Computed values

HISS gives O on N's site near the interface of SiO2 on Si3N4 (0.5 Å into the amorphous Si3N4 from interface 2, at a site bonded to 3 Si) (remark: one site in one model; shallow levels aren't counted) a stable charge with the Fermi level at the VBM of amorphous Si3N4 of 1 e and a stable charge with the Fermi level at the CBM of amorphous Si3N4 of -1 e.